DFT-r2SCAN run on CaBe2P2 (P-3m1) finished: formation energy from the elements = -0.86 eV/atom
r2SCAN, with independent particles run on YFe2Ge2 (I4/mmm), gap: HSE06, wavelength: 365, period: 100, width: 30, height: 150 finished: film refractive index at 365 nm = 2.59, k (film, λ = 365 nm) = 2.07